Calculated properties

When a free-standing (100) film of 4 cation layers cut from rock salt (Fm-3m) GaN (bare) is calculated with r²SCAN+rVV10 (remark: not checked against measurements), the average bond length d_avg of surface N coordinated to 5 metal atoms is 2.11 Å and the average Bader charge of 5-fold coordinated surface N is -1.65 e.